Calculated properties

Compound, Space group, System, Functional, Remark, Result, measured
lithium aluminum diselenide, R-3m, "neutral selenium vacancy defect, 28-atom cell, from the pure elements", PBEsol, doubtful: it includes the strain energy of another functional's geometry, formation energy 3.6 eV, -
RhTaO4, I4_1md, -, MACE-MPA-0 (machine-learned potential), -, volume 12 Å³/atom, -
HgSiCSe, -, "neutral selenium-on-silicon antisite in a sheet, under +1.5% of biaxial strain in its plane, 36-atom cell", revPBE+D3(BJ), -, density of states within about 0.4 eV of the Fermi level 0.243 states/eV per atom, -
Mn2B, I4/mcm, "(101) surface, 6.4 Å film", PBE, doubtful, density of states within about 0.2 eV of the Fermi level 1.332 states/eV per atom, -
PtCu5, P-3m1, "(10-10) surface, 9.0 Å film", PBEsol, -, density of states within about 0.2 eV of the Fermi level 0.393 states/eV per atom, -
As4Se3S3, -, sheet, PET-OMAD-S+D3(BJ) (machine-learned potential), -, energy of mixing from As2Se3 and As2S3 as such sheets 2.893 meV/atom, -
anhydrous lithium hydroxide, P4/nmm, "palladium atom occupying a lithium lattice site, under -1% of biaxial strain in the (001) plane, 1 in 8", SCAN, doubtful: it includes the strain energy of another functional's geometry, substitution energy 5.0 eV, -
germanium carbide, P-6m2, "sheet, 2 layers", rSCAN, doubtful, ionization potential 4.8 eV, -
Sn3Ge3N8, R-3m, "neutral Ge vacancy (6-fold site), 28-atom cell, from the pure elements", PBEsol, doubtful, formation energy 7.3 eV, -
Cd2Zn2Se2TeS, P3m1, -, PBE0@PBE, -, theoretical widest gap near the Fermi level 1.982 eV; theoretical gap between filled and empty levels 1.982 eV, -
PtCu3(111) surface, Pm-3m, 4.3 Å film, PBE, -, surface energy 1.4 J/m2, -
Ga3Al2P2As3, R3m, "neutral interstitial hydrogen, 30-atom cell, from the pure elements", PBEsol, doubtful: it includes the strain energy of another functional's geometry, formation energy 1.6 eV, -
zincblende gallium mononitride(110) surface, -, 8.0 Å film, PBE+D3(BJ), doubtful: it includes the strain energy of another functional's geometry, surface energy 2.1 J/m2, -
MoSi3C4, P3m1, "Sb substituting for Si (site 3 of 3), 1 in 12", PET-OMAD-S (machine-learned potential), -, substitution energy 3.3 eV, -
Ge2SeTe, Pmc2_1, "sheet, 1 layer", optB88-vdW, -, theoretical smallest direct gap 0.989 eV, -
WRuN(100) surface, P4/nmm, 7.1 Å film, PBE+rVV10L, doubtful: it includes the strain energy of another functional's geometry, surface energy 3.1 J/m2, -
HfSnSSe3, P3m1, "Cl substituting for S, 1 in 4", r2SCAN+rVV10, doubtful: it includes the strain energy of another functional's geometry, substitution energy -0.3 eV, -
Zn4SSeTe2, Cm, "neutral O interstitial, 32-atom cell, from the pure elements", r2SCAN, -, formation energy -0.2 eV, -
SnSi2(101) surface, I4_1/amd, "12.0 Å film, hydrogen-capped", AM05, -, ionization potential 4.2 eV, -
elemental sulfur, P3_121, "substitutional bromine, 1 in 27", PBE, -, substitution energy 0.6 eV, -
hafnium zirconate(010) surface, Pmmn, 3.6 Å film, PBEsol, -, electron affinity 2.5 eV, -
cubic tripotassium antimonide(110) surface, Fm-3m, 5.9 Å film, HSE06@PBE, -, ionization potential 2.5 eV, "K3Sb (phase not stated): ionisation energy = 2.6 eV (film, photoelectric threshold energy, photoemission threshold)"
iron diiodide, P-3m1, "sheet, 1 layer", LDA, -, magnetic moment 1.3 μB/atom, -
In4AsN3, P-43m, "neutral interstitial fluorine, 32-atom cell, from the pure elements", revPBE, doubtful: it includes the strain energy of another functional's geometry, formation energy -1.6 eV, -
TiGeO4(001) surface, P-42_1m, 17.6 Å film, PBEsol, -, surface energy 2.0 J/m2, -
InGaAsSb, R3m, -, PBE, -, volume 30 Å³/atom, -
Zn3S2Se(11-20) surface, R3m, 3.9 Å film, CHGNet 0.3.0 (machine-learned potential), -, surface energy 0.3 J/m2, -
LiScS2, R-3m, "oxygen atom occupying a sulfur lattice site, 1 in 26", r2SCAN, -, substitution energy -1.9 eV, -
monoclinic NiTi(010) surface, -, 8.0 Å film, r2SCAN+rVV10, doubtful: it includes the strain energy of another functional's geometry, surface energy 2.6 J/m2, -
PtNiGeSi(110) surface, Pmm2, 4.7 Å film, PBE, -, work function 4.8 eV, -
Ge2BiSb3Te8, Pm, -, HSE06@PBE, "doubtful: the step to a band edge, which was taken from another method's bands, may not hold here", theoretical smallest direct gap 0.493 eV, -
MgCdZn2S4(010) surface, Cm, 9.8 Å film, PBEsol, -, surface energy 0.5 J/m2, -